Task: estimate the DFT (PBEsol) result for HfZrO4 in P21/c.
Answer: energy relative to the Pmmn structure 29.52 meV/atom